Computed values

Crystal, Symmetry, Theory, Magnetic moment [μB/atom], experiment
rhombohedral Bi2MnTe4, R-3m, LDA, 0.71, -
Li3Ni2Ge3, Pn-3m, PBE, 0.00, -
L12 PtFe3, Pm-3m, PBE, 2.02, "saturation moment per atom = 2.24 μB (Cu3Au type, 0 K, ordered state)"
tetragonal Co2Cs6O5, P42/mnm, PBE+U, 0.00, -